Simulation summary

When hcp Co [P63/mmc] is calculated with GGA-PBEsol, the incompressibility is 243 GPa. Experiment gives Co (P63/mmc) a bulk modulus of 199 GPa.
When WS3 [P6/mmm] is calculated with PET-MAD-S 1.6 (machine-learned potential), the formation enthalpy is -0.2 eV per atom.
When CrAl3O6 [R3] (at 6 GPa) is calculated with GGA-PBE (remark: doubtful: the k-points may have missed a band edge, or a crossing of bands), the conduction-band effective mass is 2.82 m_e.
When Co4Hf4Ge7 [I4/mmm] is calculated with GGA-PBE (remark: doubtful: the average over energy may be far from the value at the Fermi level itself, and can even change the other way), the DOS near E_F (about ±0.4 eV) is 0.559 states/eV per atom.